We ran mBEEF on rhombohedral BeHg₃S₃Te (No. 160) (-1.6% [11̄00] uniaxial strain) and found that its volume is 24.9 Å³/atom. When In3BP4 (R3m) is calculated with DFT-PBEsol, the volume is 21.9 Å³/atom.